First-principles data

At the r²SCAN+rVV10 level, Zn adatom at a close-packed Ir(100) step shows a nearest-neighbor Ir distance at the step foot of 2.58 Å, a q_Bader at the step foot of 0.51 e and a Hirshfeld spin moment, absolute value, at the step's foot of 0.00 μ_B.